| compound | symmetry | case | method | remark | result |
|---|---|---|---|---|---|
| monoclinic HfO2 | P21/c | Ta on Hf's site, charge 0, spin 1/2, about C1 symmetry, nucleus: O with 1 Ta at 2.15 Å and 3 Hf at 2.15 to 2.24 Å, 2.15 Å from the atom with the most spin | r2SCAN on HSE06 geometries | the sign means little, as η is near 1 | quadrupole coupling eQVzz/h of ¹⁷O 1.10 MHz |
| alpha-quartz SiO2 | - | (C_Si–C_O) defect complex, charge -1, spin 1/2, about C1 symmetry, nucleus: O with 1 C at 1.42 Å and 1 Si at 1.61 Å, 2.41 Å from the atom with the most spin | r2SCAN on HSE06 geometries | this charge is never the stable one | quadrupole coupling eQVzz/h of ¹⁷O -9.76 MHz; net spin on the atom (in its Voronoi cell) 0.019 electrons |